[LAK on r2SCAN geometries] amorphous 4:1:1 indium-gallium-zinc oxide, Ga atom (bonded to 4 O; 3.79 Å from the defect) at an O vacancy with one H 4.0 Å away (charge -1; as H on metal; the missing O was bonded to 4 In; the metals nearest to the vacant site are In at 1.7 Å, In at 1.9 Å, In at 2.0 Å, Zn at 3.7 Å and Ga at 3.8 Å) (remark: such values missed their lab check; a learned potential made the glass; metals trap two of the electrons, and in HSE06 such forms are almost never as stable as charge +1): ⁷¹Ga quadrupole coupling constant (C_Q) = 11.3 MHz
[r2SCAN ΔSCF on r2SCAN+rVV10 geometries] clean monoclinic HfO2(-111) surface, Cl atom (bonded to 2 Hf of the surface) of reacted SiH3Cl (split into SiH3 (on O) and Cl (on Hf)), at a coverage of 0.76/nm² (remark: not checked against measurements; other products may be lower): Cl 2p3/2 core-level shift (CLS) from the line of Cl bound to Si in gas-phase SiH3Cl = -2.85 eV, initial-state contribution to the Cl 2p3/2 core-level shift relative to Cl bonded to Si in gas-phase SiH3Cl = -0.93 eV, screening contribution to the Cl 2p3/2 binding energy shift with respect to Cl bound to Si in gaseous SiH3Cl = -1.92 eV
[r2SCAN ΔSCF on HSE06 geometries] SiO2 film on the Si(001) substrate in model 2, O atom (bonded to 2 Si at 1.60 to 1.63 Å with an angle of 137°; 2.6 Å from the defect's centre; 1.5 Å into the amorphous SiO2 from the interface) at interstitial H (charge +1; 0.3 Å into the Si from the interface) in a stack (remark: atoms' shifts narrowly missed their lab check; one small model of the interface): O 1s binding energy shift with respect to the same atom without the defect = 0.88 eV
[HISS + one-dimensional multiphonon theory with HSE06 coupling] 4H-carborundum (P6_3mc, no. 186), P dopant on a Si site complexed with a C antisite on the Si site, both defects at cubic (k) sites of the Si sublattice, net magnetic moment 1 μB when the charge is 0 and 0 μB when it is -1 (remark: one charge is never the lowest (negative U); such values missed their lab check badly, and real capture can be far faster): direct multiphonon electron capture cross-section at room temperature, charge state 0 = 2.7e-15 cm²
[r2SCAN] amorphous indium gallium oxide with an atomic In:Ga ratio of 2:1, 12 O atoms (those within 4 Å of the defect) at an O vacancy (charge +2; the missing O was bonded to 2 In and 1 Ga; nearest metals Ga at 1.9 Å, In at 2.5 Å, In at 2.8 Å, In at 3.2 Å and In at 3.6 Å) (remark: not checked against measurements; a learned potential made the glass; includes a lasting rearrangement of the glass; without the cell's charged background, about 0.2 eV higher per unit of positive charge): average defect-induced change in the initial-state O 1s binding energy of the same atoms = -0.09 eV
[rev-vdW-DF2 on r2SCAN+rVV10 geometries] vitreous GeSe2, reaction Se-Se + HBr → Se-Br + H-Se of one molecule with one Se-Se bond, at one 2.41 Å bond picked for a low transition state, with the attacked Se bonded to 1 Ge and 1 Se, and the leaving Se to 1 Ge and 1 Se at an angle of 86° to the bond (remark: barely checked against measurements; a learned potential made the glass; probably about 0.2 eV too low, to judge by coupled cluster on molecules): transition-state energy relative to the gas-phase molecule and pristine glass = 0.57 eV, reaction barrier measured from the molecule's most stable state beside the bond = 0.90 eV
[LDA] perovskite-type BaTiO3 in which sodium replaces 1 of the barium atoms and niobium replaces 1 of the titanium atoms in 8 formula units, one SQS supercell relaxed to zero stress, R3m symmetry, a_pc ≤ b_pc ≤ c_pc, monodomain, fixed-strain response at T = 0 K (remark: the same calculation in r2SCAN+rVV10 missed its lab check; seems to include a switch that may be irreversible; the cell is polar, so this may be a frozen ferroelectric's response): c-axis relative permittivity between −1 and +1 MV/cm = 250, dielectric polarization induced by a c-axis bias of 1 MV/cm of the stiffer polarity = 5.72 μC cm⁻², energy storage density at 1 MV/cm in the stiffer direction along the c axis = 2.68 J/cm³, induced dipole moment per unit volume at 1 MV/cm along +c or −c, whichever is dielectrically softer = 38.31 μC cm⁻², W_st at 1 MV/cm (field along the softer of ±c) = 7.25 J/cm³
[rev-vdW-DF2] CH3CH2OH on EtCp-precovered Rh(111) (1.9 EtCp/nm²), periodic surface cell of 1.57 square nanometres (remark: this method missed its lab check on clean surfaces; the clean surface's cell may differ in width; it binds differently on the clean surface): shift in adsorption energy vs. the clean surface (positive if weaker) = 0.20 eV
[r2SCAN+rVV10 on rescaled r2SCAN geometries] Al3Ru2 (I4/mmm, no. 139), He diffusing interstitially (remark: not checked against measurements; reaching this path from the most stable site may cost more): migration energy for three-dimensional diffusion excluding zero-point energy = 1.21 eV, energy barrier to diffusion in 3D with zero-point vibrational energy from r2SCAN = 1.19 eV
[HSE06] cubic boron nitride, Si dopant on a B site complexed with a Si dopant on a B site, charge +1, spin 1/2, about C2v symmetry, nucleus: N with 3 B at 1.55 to 1.57 Å and 1 Si at 1.70 Å, 1.7 Å from the atom with the most spin, mean of 4 alike: ¹⁴N HFC principal value A_ii (lowest in magnitude) = 15.3 MHz, ¹⁴N HFC principal value A_ii (second largest in magnitude) = 15.5 MHz, ¹⁴N hyperfine A-tensor eigenvalue with the largest absolute value = 20.7 MHz, core-polarization contribution to the ¹⁴N isotropic hyperfine coupling constant = -1.11 MHz
[rev-vdW-DF2] the reaction C2H4* → 2 CH2* on Al/Cu-terminated η2-CuAl(001) (axes b < c < a) (remark: this method missed its lab check; a much lower path may exist): activation energy from the adsorbed reactant = 2.30 eV, apparent activation energy relative to the gas-phase reactant = 0.92 eV
[rev-vdW-DF2//r2SCAN+rVV10] GaF3(01-12) surface at its five-coordinated site, reaction Ga* + 3 F* + SiH4(g) → Ga vacancy + GaHF2(g) + SiH3F(g) at a top Ga atom (originally bonded to 5 F), in-plane supercell area: 2.01 nm2 (remark: r2SCAN+rVV10 missed its lab check on which materials etch): overall reaction energy per removed atom = 2.89 eV
[ωB97M-V/C-PCM//B3LYP-D4 with no outer waters and a literature proton hydration energy] H⁺ release from [Au(C3H4N2)(H2O)3]³⁺ to form [Au(C3H4N2)(OH)(H2O)2]²⁺ in aqueous solution, ligand, in any protonation state: pyrazole (remark: the same calculation in ωB97M-V/SMD missed its lab check): acid dissociation constant (pKa) at 25 °C = -28.1
[PBEsol ΔSCF on r2SCAN+rVV10 geometries] bare (110)-oriented copper surface, C atom (in C2H5; bonded to 3 H and C) of the adsorbed product of the step ZnEt2 → ZnEt* + Et*, at a coverage of 0.93/nm² (remark: not checked against measurements; the product may have lower forms): C 1s core-level shift vs. C bonded to 3 H and C in gaseous DEZ (adsorbate-free surface work function added) = -1.71 eV
[HSE06] P vacancy with added H near the interface of pseudomorphic In0.5Ga0.5As on InP(001), distance from interface 1 into the InP: 2.3 Å (remark: one site in one model; not checked against measurements): passivation reaction energy relative to H2 molecules, with the Fermi level at In0.5Ga0.5As midgap (negative if exothermic) = 0.16 eV
[r2SCAN] amorphous 10:1:1 indium-gallium-zinc oxide, In atom (bonded to 5 O at 2.05 to 2.22 Å), quenched structure 5, no defects (remark: such values missed their lab check, which had only other elements; a learned potential made the glass): ¹¹⁵In nuclear quadrupole coupling constant (C_Q) = 139 MHz, EFG tensor asymmetry = 0.40
[r2SCAN] amorphous 2:1:3 indium-gallium-zinc oxide, In atom (bonded to 5 O and 1 H; to 6 O without the defect; 1.97 Å from the defect) at an O vacancy holding one H (charge -1; as H on metal; the missing O was bonded to 3 In and 1 Zn; nearest metals In at 2.0 Å, In at 2.1 Å, Zn at 2.4 Å, Zn at 3.2 Å and Zn at 3.2 Å) (remark: such values missed their lab check, which had only other elements; a learned potential made the glass; it may ionize in a larger cell; metals trap two of the electrons, and in HSE06 such forms are almost never as stable as charge +1; includes a lasting rearrangement of the glass): ¹¹⁵In nuclear quadrupole coupling constant (C_Q) = 113 MHz, EFG tensor asymmetry = 0.71
[PBEsol] H/Si(100)-(2×1) at 1 ML coverage (one H on each dimerized Si), band of the umbrella of CH3 bonded to N (3 modes per cell) at the reacting site after the step Si-H* + Hf(NEtMe)4 → Si-Hf(NEtMe)3* + HNEtMe, slab model with a cell area of 1.2 nm² (remark: not checked against measurements; the product may have lower forms): surface-normal component of the infrared intensity per cell = 3.1 km/mol
[r2SCAN] amorphous 2:1:2 indium-gallium-zinc oxide, O atom (bonded to 1 In, 1 Ga and 2 Zn; 3.75 Å from the defect) at interstitial H (charge -1; as H on metal; nearest metals Ga at 1.6 Å, Ga at 1.9 Å, Zn at 3.1 Å, In at 3.1 Å and Ga at 3.4 Å) (remark: such values missed their lab check; a learned potential made the glass; usually not the lowest form at this charge; includes a lasting rearrangement of the glass): ¹⁷O quadrupolar coupling constant C_Q = -2.12 MHz, EFG tensor asymmetry = 0.38
[r2SCAN] hafnium(III) nitride (Fm-3m, no. 225), unsupported nanowire of diameter 1.28 nm with its axis along [110], made, 36 atoms/cell, cell formula Hf18N18 (remark: magnetic here, unlike the bulk, perhaps spuriously): average relaxation-induced bond strain with respect to the ideal as-cut geometry = -1.3 %, greatest width of the nanowire between atomic centres = 11.7 Å
[rev-vdW-DF2] EtCp adsorbed on Si-terminated NiSi2(111) precovered with 13.0 Si per nm², periodic surface cell of 1.15 square nanometres: adsorbate net charge from Bader charge analysis = -1.71 e, change in work function due to adsorption = -0.63 eV, harmonic ν_max of the adsorbate = 3068 cm^-1
[LDA on r2SCAN+rVV10 geometries] wurtzite AlN with Si on an Al site and C on an N site, paired, at the 180° domain wall on (11-20), armchair IDB, q = 0, defect sites (0.333, 0.667, 0) and (0.333, 0.667, -0.5) in the nonpolar reference cell, 1 complex per 107 Å² of boundary (remark: not checked against measurements): defect–wall interaction energy, with attraction counted as positive = 0.041 eV, abs(E_domain 1 − E_domain 2) of the defect = 0.715 eV
[r2SCAN] beta-gallium sesquioxide, Na dopant on a Ga site, gallium site having 6 oxygen neighbours, mean distance 2.00 Å, excess of spin-up over spin-down worth 1 μB at charge +1 and 0 μB at charge 0 (remark: the spin is unsure; the host also self-traps holes; from an extrapolated curve; such barriers missed their lab check, and real ones can be far lower): non-radiative hole-capture barrier by Marcus theory, starting from charge state 0 = 0.07 eV
[harmonic transition-state theory on optB88-vdW//rev-vdW-DF2] reaction SiCl* → Cl* + Si* on Si-terminated tetragonal WSi2(112) precovered with 12.1 O per nm², periodic surface cell of 1.24 square nanometres (remark: the same calculation in rev-vdW-DF2 missed its lab check on clean surfaces' barriers; the surface itself rearranges; the layer rearranges into a higher form than its reference, and a lower one may exist; an adsorbed state may be short-lived; the barrier may be far too high, as the path may not begin at the reactant's lowest pose; the saddle has no imaginary mode on a rigid slab; may include a further rebuilding of the surface): log10 k_f(200 °C) in s⁻¹ = 8.8, log10 k_f(300 °C) in s⁻¹ = 9.4, log10 k_f(400 °C) in s⁻¹ = 9.9
[rev-vdW-DF2] bare tetragonal SrTiO3(001), SrO-ended, ordered monolayer of the thiol C12H26S (R-SH → RS* + H*, R = dodecyl, H* on a surface anion), areal density 3.3 nm⁻², 1-molecule supercell (remark: not checked against measurements): energy change per molecule on reaction of the gas with the uncoated surface (negative if energy is released) = -2.22 eV, ΔE_rxn per unit area (vs uncoated surface + gas, negative if exothermic) = -7.3 eV/nm²
[r2SCAN+rVV10] vitreous Na2Si2O5, one Ar atom, at one cell's bottleneck, in a ring of 2 Na, 5 Si and 7 O atoms, centred 1.3 Å from the nearest atom of the undisturbed glass, closest contact Ar to O 2.60 Å, at the transition state (remark: a learned potential made the glass; bonds of the glass change): Ar Bader charge = -0.02 e, maximum displacement d_max of any glass atom = 2.04 Å, strain energy E_strain of the host glass = 0.72 eV, residual strain energy E_strain after removing the gas = 0.10 eV
[rev-vdW-DF2] the reaction Ru(acac)2(CO)2* → Ru(acac)2(CO)* + CO* on Ru(0001) precovered with 12.6 Si per nm², 1.59 nm² cell, acac: acetylacetonate (remark: the layer has a lower arrangement that the search missed; the search may have missed a lower arrangement of the layer; DFT didn't follow the whole path): ZPE correction to the forward barrier = -0.04 eV
[HSE06 on r2SCAN geometries] amorphous In-Ga oxide (In:Ga = 1:1), Ga atom (bonded to 4 O; 2.49 Å from the defect) at interstitial H (charge -1; as a hydroxyl; nearest metals Ga at 2.3 Å, Ga at 2.5 Å, In at 2.5 Å, In at 3.2 Å and In at 3.2 Å) (remark: such values missed their lab check; a learned potential made the glass; metals trap two of the electrons, and in HSE06 such forms are almost never as stable as charge +1; includes a lasting rearrangement of the glass): ⁷¹Ga quadrupole coupling constant (C_Q) = 20.2 MHz
[collision-limit rate theory on PBE0-D3(BJ)//ωB97X-D3(BJ)] reaction of Nb(NH2)2F3 with NH3 to form Nb(NH2)3F2 and HF in the gas phase (remark: the same calculation in ωB97M-V missed its lab check on rates; no saddle was found, and the real rate may be far lower; a second search found a slower path, over a saddle): log10 k_∞ at 100 °C (upper limit, k_∞ in cm³ molecule⁻¹ s⁻¹) = -21.4, log10 k_∞ at 200 °C (upper limit, k_∞ in cm³ molecule⁻¹ s⁻¹) = -18.9, log10 k_∞ at 300 °C (upper limit, k_∞ in cm³ molecule⁻¹ s⁻¹) = -17.2, log10 k_∞ at 400 °C (upper limit, k_∞ in cm³ molecule⁻¹ s⁻¹) = -16.0
[optB88-vdW//rev-vdW-DF2] Al(CH3)3 adsorbed on Al-terminated Al3Ti(110) precovered with 3.6 N(CH3)2 per nm², 1.4 nm² cell (remark: the same calculation in rev-vdW-DF2 missed its lab check on clean surfaces; an adsorbed state may be short-lived; it may split as it lands; it binds differently on the clean surface): shift in adsorption energy vs. the clean surface (positive if weaker) = 0.21 eV
[ωB97M-V//ωB97X-D3(BJ)] the gas-phase dissociative ionization e⁻ + Cu(nacnac)(CNMe) → Cu(nacnac)⁺ + CNMe + 2 e⁻, CNMe: methyl isocyanide, nacnac: N,N'-dimethyl-2,4-pentanediiminato (remark: not checked against measurements): 0 K thermochemical threshold energy = 8.01 eV
[HSEsol] alpha-calcium difluoride, F self-interstitial complexed with a F self-interstitial, lowest-energy structure taken separately for each charge (remark: the spin is unsure; the supercell may bias an open shell's anisotropy; not checked against measurements): min. slope of formation energy vs. (001) biaxial tensile strain across orientational variants of the defect, q = +1, E_F = VBM = -163 meV/%, largest (most positive) strain derivative of the formation energy among defect orientations, (001) biaxial tension, charge state +1, Fermi level at the valence band maximum = -149 meV/%, strain sensitivity of the defect formation energy under [110] uniaxial tensile stress, signed minimum over orientations (q = +1, Fermi level at VBM) = -53 meV/%, maximum strain derivative of the defect formation energy over orientations, uniaxial tension along [110], charge state +1, Fermi level at the VBM = -28 meV/%